Simulation summary

r2SCAN predicts that an O atom (bonded to 3 In and 1 Ga; 3.63 Å from the defect) at interstitial H (charge -1; as a hydroxyl; nearest metals Ga at 2.4 Å, In at 2.7 Å, In at 2.8 Å, Ga at 2.8 Å and In at 3.0 Å) in amorphous indium-gallium oxide (2:1 In:Ga) (remark: such values missed their lab check; a learned potential made the glass; it may ionize in a larger cell; metals trap two of the electrons, and in HSE06 such forms are almost never as stable as charge +1) has a ¹⁷O quadrupolar coupling constant C_Q of 3.28 MHz and a η_Q of 0.59.
r2SCAN gives an O atom (bonded to 2 In and 1 Zn; to 3 In and 1 Zn without the defect; 3.25 Å from the defect) at an O vacancy with one H 2.3 Å away (charge -1; as H on metal; the missing O was bonded to 1 In and 3 Zn; the metals nearest to the vacant site are In at 1.9 Å, Zn at 2.0 Å, Zn at 2.2 Å, Zn at 2.2 Å and In at 3.0 Å) in amorphous indium-zinc oxide (1:1 In:Zn) (remark: such values missed their lab check; a learned potential made the glass; it may ionize in a larger cell; metals trap two of the electrons, and in HSE06 such forms are almost never as stable as charge +1) a ¹⁷O quadrupolar coupling constant C_Q of 4.13 MHz and a η_Q of 0.66.
LAK on r2SCAN geometries predicts that an O atom (bonded to 2 Ga and 1 Zn; 3.06 Å from the defect) at an O vacancy (charge +2; the missing O was bonded to 2 Ga and 1 Zn; nearest metals Ga at 2.0 Å, Ga at 2.1 Å, Zn at 2.5 Å, Ga at 3.3 Å and Ga at 3.4 Å) in amorphous Ga-Zn oxide (Ga:Zn = 1:1) (remark: such values missed their lab check; a learned potential made the glass) has a ¹⁷O quadrupolar coupling constant C_Q of 5.46 MHz.
HSE06 on r2SCAN geometries predicts that an O atom (bonded to 2 In and 1 Ga at 1.86 to 2.13 Å) in amorphous 3:2:1 indium-gallium-zinc oxide (quenched structure 7, no defects) (remark: such values missed their lab check; a learned potential made the glass) has a ¹⁷O quadrupolar coupling constant C_Q of 5.83 MHz.
HSE06 on r2SCAN geometries predicts that an O atom (bonded to 2 In and 1 Ga at 1.87 to 2.15 Å) in amorphous In-Ga-Zn oxide (In:Ga:Zn = 1:4:1) (defect-free, quenched sample 6) (remark: such values missed their lab check; a learned potential made the glass) has a ¹⁷O quadrupolar coupling constant C_Q of 6.15 MHz.
LAK on r2SCAN geometries predicts that an O atom (bonded to 3 Ga; 2.62 Å from the defect) at an O vacancy holding one H (charge -1; as H on metal; the missing O was bonded to 3 Ga; nearest metals Ga at 2.0 Å, Ga at 2.2 Å, Ga at 2.2 Å, Ga at 3.4 Å and In at 3.5 Å) in amorphous indium-gallium oxide (1:5 In:Ga) (remark: such values missed their lab check; a learned potential made the glass; it may ionize in a larger cell; metals trap two of the electrons, and in HSE06 such forms are almost never as stable as charge +1) has a ¹⁷O quadrupolar coupling constant C_Q of 4.91 MHz.
r2SCAN predicts that an O atom (bonded to 1 In and 3 Zn; 3.87 Å from the defect) at interstitial H (charge -1; as H on metal; nearest metals Zn at 1.6 Å, Zn at 1.8 Å, Zn at 2.2 Å, Zn at 3.3 Å and Zn at 3.3 Å) in amorphous indium-zinc oxide (1:5 In:Zn) (remark: such values missed their lab check; a learned potential made the glass; usually not the lowest form at this charge; includes a lasting rearrangement of the glass) has a ¹⁷O quadrupolar coupling constant C_Q of -1.92 MHz and a η_Q of 0.62.
r2SCAN predicts that an O atom (bonded to 2 Ga and 2 Zn; to 1 Ga and 2 Zn without the defect; 3.67 Å from the defect) at interstitial H (charge -1; as a hydroxyl; nearest metals Ga at 2.3 Å, Zn at 2.4 Å, Ga at 2.5 Å, Ga at 2.5 Å and Zn at 2.7 Å) in amorphous gallium-zinc oxide (2:1 Ga:Zn) (remark: such values missed their lab check; a learned potential made the glass; metals trap two of the electrons; includes a lasting rearrangement of the glass; the sign means little, as η is near 1) has a ¹⁷O quadrupolar coupling constant C_Q of -3.41 MHz and a η_Q of 0.90.